DFT results

Rb2Y2PuS6 [C2/m]
functional: r²SCAN+rVV10
mh* (∥ b): 1.5 m₀
effective mass of holes in the a direction: 1.8 m₀

monoclinic sodium silver plutonium telluride (Na2Ag2PuTe4) [C2/m]
functional: r²SCAN+rVV10
ħω_p: 1.68 eV
Fermi velocity vF (rms): 3.20 ×10⁵ m/s
ρ0 × λ: 61.3 ×10⁻¹⁶ Ω m²
lowest free-carrier plasma energy: 0.22 eV
plasma frequency along the direction where it is highest: 2.85 eV
resistivity scaling figure of merit ρλ for the best axis: 21.7 ×10⁻¹⁶ Ω m²

tetragonal intermetallic Y2CuIn [P4/mmm]
functional: r2SCAN
average partial charge on yttrium by Bader partitioning: 1.49 e
average partial charge on copper by Bader partitioning: -1.58 e
average partial charge on indium by Bader partitioning: -1.41 e

orthorhombic In4SeS3 [Pmn21]
functional: r²SCAN+rVV10
electric field gradient (EFG) Vzz at selenium nuclei: -19.2 ×10²¹ V/m²
Se quadrupolar asymmetry parameter ηQ: 0.57

orthorhombic tungsten manganese boride (W2MnB2) [Immm]
functional: r2SCAN
D(EF): 0.46 per eV per atom

LiBaHgF6 [P312]
functional: r2SCAN
formation energy from the elements: -2.6 eV per atom

monoclinic MnSb2Te4 [C2/m]
functional: r²SCAN+rVV10
calculated rate of change of the minimum vertical gap with the natural logarithm of volume: 2.03 eV
slope of ln(magnetic moment) vs. ln(volume): 0.06
bulk modulus under hydrostatic loading: 26.5 GPa

monoclinic tantalum selenide (TaSe2) [C2/m]
functional: r²SCAN+rVV10
CIELAB lightness L*: 72
CIELAB a* (+ red, − green): -4
b* coordinate in CIELAB colour space: 21
C*: 22